Computed values

r²SCAN+rVV10 predicts that a shorted capacitor of wurtzite Al0.67Sc0.33N (0001) on Pt(111) and under Hf-ended HfN(111) (8 cation planes thick, ordered alloy with zigzag chains of the rarer cation, fcc Pt and rock-salt HfN strained to fit the film, abrupt single-domain model, polarized away from the top interface) (remark: not checked against measurements) has an electric field in the film perpendicular to the interfaces (positive in the polarisation direction) of 7.7 MV/cm. TASK on r²SCAN+rVV10 geometries predicts that a shorted capacitor of tetragonal (P4mm) PbTiO3 (001) on SrO-ended SrRuO3(001) and under Au(001) (17 cation planes thick, ending in TiO2, cubic perovskite SrRuO3 and fcc Au strained to fit the film, abrupt single-domain model, polarized away from the top interface) (remark: not checked against measurements; the top electrode is strained by up to 5.7%; sensitive to the k-mesh; carriers spilled into the film in r2SCAN+rVV10, so barriers and fields reflect a pinned band edge, not the interface) has an electric field in the film perpendicular to the interfaces (positive in the polarisation direction) of -4.6 MV/cm. LDA on r²SCAN+rVV10 geometries gives a shorted capacitor of polar (Pca21) Hf0.5Zr0.5O2 (001) on Ti-ended TiN(111) and under Al(111) (8 cation planes thick, ordered alloy, rock-salt TiN and fcc Al strained to fit the film, abrupt single-domain model, polarization counted from cubic fluorite, polarized toward the top interface) (remark: not checked against measurements; the top electrode is strained by up to 6.9%; an electrode reconstructed) an electric field in the film perpendicular to the interfaces (positive in the polarisation direction) of 3.5 MV/cm. RPBE on r²SCAN+rVV10 geometries gives an MFM capacitor at V = 0 (film: Pca21 HfO2 (001), both electrodes: W (110)) (8 cation planes thick, bcc W strained to fit the film, abrupt single-domain model, polarization counted from cubic fluorite, with 1/2 O removed and 1/2 N added for each outermost cation at its top interface, polarized away from the top interface) (remark: not checked against measurements) an electric field in the film perpendicular to the interfaces (positive in the polarisation direction) of 3.0 MV/cm. r²SCAN+rVV10 gives a ferroelectric o-phase (Pca21) ZrO2 (001) layer between two grounded Ti-terminated TiN (111) contacts (8 cation planes thick, rock-salt TiN strained to fit the film, abrupt single-domain model, polarization counted from cubic fluorite, with 1/2 N added for each outermost cation at its top interface, polarized away from the top interface) (remark: not checked against measurements; a band edge is near the Fermi level in r2SCAN+rVV10, so carriers may spill into the film) an electric field in the film perpendicular to the interfaces (positive in the polarisation direction) of -3.8 MV/cm. RPBE on r²SCAN+rVV10 geometries gives a shorted capacitor of wurtzite Al0.86B0.14N (0001) between N-ended MoN(0001) electrodes (8 cation planes thick, ordered alloy with zigzag chains of the rarer cation, NiAs-type MoN strained to fit the film, abrupt single-domain model) (remark: not checked against measurements; the electrode is strained by up to 6.4%; an electrode reconstructed; sensitive to spin) an electric field in the film perpendicular to the interfaces (positive in the polarisation direction) of -8.1 MV/cm. TASK on r²SCAN+rVV10 geometries gives an MFM capacitor at V = 0 (film: Pca21 Hf0.5Zr0.5O2 (001), both electrodes: Mo (110)) (8 cation planes thick, ordered alloy, bcc Mo strained to fit the film, abrupt single-domain model, polarization counted from cubic fluorite, with 1/6 O added for each outermost cation at its top interface, polarized toward the top interface) (remark: not checked against measurements) an electric field in the film perpendicular to the interfaces (positive in the polarisation direction) of 0.2 MV/cm. PBEsol on r²SCAN+rVV10 geometries gives an MFM capacitor at V = 0 (film: Pca21 ZrO2 (001), both electrodes: W (110)) (8 cation planes thick, bcc W strained to fit the film, abrupt single-domain model, polarization counted from cubic fluorite, with 1/2 H added for each outermost cation at its top interface, polarized away from the top interface) (remark: not checked against measurements) an electric field in the film perpendicular to the interfaces (positive in the polarisation direction) of 1.9 MV/cm. TASK on r²SCAN+rVV10 geometries predicts that an MFM capacitor at V = 0 (film: Pca21 Hf0.5Zr0.5O2 (001), both electrodes: Al (111)) (8 cation planes thick, ordered alloy, fcc Al strained to fit the film, abrupt single-domain model, polarization counted from cubic fluorite) (remark: not checked against measurements; the electrode is strained by up to 6.9%) has an electric field in the film perpendicular to the interfaces (positive in the polarisation direction) of 1.4 MV/cm. RPBE on r²SCAN+rVV10 geometries gives an MFM capacitor at V = 0 (film: Pca21 Hf0.5Zr0.5O2 (111), both electrodes: Ru (0001)) (6 cation planes thick, ordered alloy, hcp Ru strained to fit the film, abrupt single-domain model, polarization counted from cubic fluorite, with Al in place of the metal of the electrode's first plane at its top interface, polarized away from the top interface) (remark: not checked against measurements) an electric field in the film perpendicular to the interfaces (positive in the polarisation direction) of 5.4 MV/cm. r²SCAN+rVV10 gives a short-circuited metal-ferroelectric-metal capacitor with (001)-oriented Pca21 Hf0.5Zr0.5O2 and NbN(110) electrodes (8 cation planes thick, ordered alloy, rock-salt NbN strained to fit the film, abrupt single-domain model, polarization counted from cubic fluorite) (remark: not checked against measurements) an electric field in the film perpendicular to the interfaces (positive in the polarisation direction) of -8.7 MV/cm. r²SCAN+rVV10 predicts that a shorted capacitor of monoclinic (P21/c) ZrO2 (001) between O-ended RuO2(100) electrodes (8 cation planes thick, clamped to the polar phase's lattice, twofold axis a along the polar phase's long axis, rutile RuO2 strained to fit the film, abrupt single-domain model) (remark: not checked against measurements; an electrode reconstructed) has a strength of the electric field in the film perpendicular to its plane of 0.0 MV/cm. LDA on r²SCAN+rVV10 geometries gives the Pt(111)/w-AlN(0001)/Pt(111) capacitor in short circuit (8 cation planes thick, fcc Pt strained to fit the film, abrupt single-domain model, with 1/3 N removed for each outermost cation at its top interface, polarized away from the top interface) (remark: not checked against measurements; an electrode reconstructed) an electric field in the film perpendicular to the interfaces (positive in the polarisation direction) of 2.7 MV/cm. RPBE on r²SCAN+rVV10 geometries predicts that (0001)-oriented WZ GaN between two shorted LaNiO3(001) electrodes terminated by NiO2 planes (8 cation planes thick, cubic perovskite LaNiO3 strained to fit the film, single domain) (remark: not checked against measurements; an electrode reconstructed; an interface reacted; sensitive to spin) has an electric field in the film perpendicular to the interfaces (positive in the polarisation direction) of -0.3 MV/cm. r²SCAN+rVV10 predicts that tetragonal (P4mm) KNbO3(001) sandwiched between short-circuited V(001) electrodes (16 cation planes thick, ending in NbO2 below and KO above, bcc V strained to fit the film, abrupt single-domain model, polarized away from the top interface) (remark: not checked against measurements; the electrode is strained by up to 5.8%; sensitive to the k-mesh; carriers spilled into the film in r2SCAN+rVV10, so barriers and fields reflect a pinned band edge, not the interface) has an electric field in the film perpendicular to the interfaces (positive in the polarisation direction) of 0.5 MV/cm. TASK on r²SCAN+rVV10 geometries predicts that a ferroelectric o-phase (Pca21) Hf0.5Zr0.5O2 (001) layer between two grounded Ti-terminated TiN (111) contacts (8 cation planes thick, ordered alloy, rock-salt TiN strained to fit the film, single domain, polarization counted from cubic fluorite, with Si in place of all the outermost cations at its top interface, polarized away from the top interface) (remark: not checked against measurements; an interface reacted; the film became distorted at an interface) has an electric field in the film perpendicular to the interfaces (positive in the polarisation direction) of -7.5 MV/cm.